First-principles data

At the DFT (LDA) level, Ag2BiGaS4 (I-4, no. 82) shows a ΔEf of -0.4 eV per atom. According to WC, ordered In0.25Ga0.25Al0.5Sb0.25As0.75 (Cm, no. 8) (remark: doubtful: it includes the strain energy of another functional's geometry) has a ΔEf of -0.1 eV per atom. According to rVV10, ZrMo2O8 (C2/m) has a ΔEf of -2.5 eV per atom. According to DFT-r2SCAN, ordered In0.8Al0.2P0.8As0.2 (Imm2, no. 44) has a ΔEf of -0.4 eV per atom. According to AM05, RuTaO4 (I4_1md, no. 109) (remark: doubtful: it includes the strain energy of another functional's geometry) has a ΔEf of -1.9 eV per atom. At the DFT-HSE06 level, WRuRhPt (Pmmm, no. 47) (remark: doubtful: it includes the strain energy of another functional's geometry) shows a ΔEf of -0.2 eV per atom. According to DFT-HSE06, β-Al2TiO5 (remark: doubtful: it includes the strain energy of another functional's geometry) has a ΔEf of -3.2 eV per atom. As measured, it has a formation enthalpy of -2625.5 kJ/mol (298 K). At the PET-OMAD-S (machine-learned potential) level, ScCd2 (P6/mmm, no. 191) shows a ΔEf of -0.3 eV per atom. At the TPSS level, MgSnPAs (I2_12_12_1, no. 24) (remark: doubtful: it includes the strain energy of another functional's geometry) shows a ΔEf of -0.4 eV per atom. According to r²SCAN+rVV10, ScAlTa2O8 (Cmmm, no. 65) has a ΔEf of -3.3 eV per atom. According to DFT-HSE06, Mo2Ru2CN (Pm, no. 6) has a ΔEf of 0.1 eV per atom. At the DFT-HSE06 level, PbGe2Si5 (Cm) shows a ΔEf of 0.2 eV per atom. According to DFT-r2SCAN, ordered ZnSnS1.5Se0.5 (R3m, no. 160) (remark: doubtful: it relaxed to a cell whose proportions differ from the given one's by over 8%) has a ΔEf of -0.6 eV per atom. At the r²SCAN+D3(BJ)-ATM level, HfTa2V3C6 (P4/mmm, no. 123) shows a ΔEf of -0.6 eV per atom. At the r²SCAN+D4 level, Zn6Se5O (Pm, no. 6) (remark: doubtful: it includes the strain energy of another functional's geometry) shows a ΔEf of -0.9 eV per atom. At the DFT-HSE06 level, Be3Hg2ZnTe6 (P3m1) shows a ΔEf of -0.3 eV per atom.